Simulation summary

1. Pd2CuSn2 (C2/m): HSE12s theoretical band gap 0.00 eV
2. CdBi4Sb4Se (R3m), on the lattice of CdIn4Sb4Se: HSE12+SOC theoretical band gap 0.00 eV
3. As4HgSc4Se (R3m): HSE06 theoretical band gap 2.14 eV
4. Ag2LaSe6Sr2Y (Cm): HSE06 theoretical band gap 1.52 eV